Computed values

## low-density non-crystalline InGaZnO<sub>4</sub> (mass density 4.75 g/cm³), O atom (bonded to 1 Ga and 2 Zn; to 2 Ga and 2 Zn without the defect; 2.74 Å from the defect) at an O vacancy holding two H (charge +2; as one H on metal and a hydroxyl; the missing O was bonded to 1 In, 1 Ga and 1 Zn; nearest metals Ga at 1.8 Å, In at 2.1 Å, Zn at 2.6 Å, Ga at 3.1 Å and Zn at 3.8 Å)
DFT-r2SCAN results
remark: not checked against measurements; a learned potential made the glass; without the cell's charged background, about 0.2 eV higher per unit of positive charge; with the core hole its sign may differ
initial-state O 1s binding-energy shift (relative to its element's mean in the defect-free film): 0.11 eV
initial-state O 1s binding-energy shift (relative to the same atom without the defect): 0.04 eV

## amorphous In-Ga mixed oxide with a molar In-to-Ga ratio of 3:1, O atom (bonded to 3 In; 2.54 Å from the defect) at interstitial H (charge +1; as a hydroxyl; nearest metals In at 2.6 Å, In at 2.7 Å, In at 2.8 Å, Ga at 2.9 Å and In at 3.5 Å)
DFT-r2SCAN results
remark: not checked against measurements; a learned potential made the glass; without the cell's charged background, about 0.2 eV higher per unit of positive charge; with the core hole its sign may differ
initial-state O 1s binding-energy shift (relative to its element's mean in the defect-free film): -0.01 eV
initial-state O 1s binding-energy shift (relative to the same atom without the defect): 0.16 eV